Crystal; Space group; Case; Method; Remark; Calculated band gap [eV]; experiment
CsPbCO3H; P-6m2; P = 1.5 GPa; HSE06@PBE; -; 1.72; -
Mn4FePtNi4; P4mm; -0.8% biaxial strain in the (001) plane; hybrid DFT (HSE06); -; 0.00; -
PdV2S2Se4; C2/m; -; vdW-DF3-opt1; -; 0.00; -
NaTbTe2; R-3m; -; hybrid DFT (HSE06); -; 1.73; -
HfTiSi; P4/nmm; -; HSEsol; -; 0.00; -
BaSrCrSnO6; F-43m; -3% equibiaxial strain in (001); PBEsol+DMFT; -; 0.36; -
Ba2SrTi3O9; Cm; -; PBE0; -; 4.27; -
C18H4Cl4Sb4S4; P-1; -; DD-RSH-CAM; doubtful: the cells may differ in a second way, such as a distortion that only some of them made, so their differences needn't come from the stated change; 2.17; -
Y2ScZn6Al6; Fmmm; [001] axis strained uniaxially by +2.4%; hybrid DFT (HSE06); -; 0.00; -
BaY2Se3; P-3m1; P3m1 order with 33% unlike pairs; DFT (LDA); -; 0.00; -
anorpiment (arsenic trisulfide); -; -; r²SCAN+D3(BJ); -; 2.07; As2S3 (amorphous): optical gap = 2.3 eV (absorption edge, glass)
TiSnPt3Se10; P3m1; -; hybrid DFT (HSE06); -; 0.00; -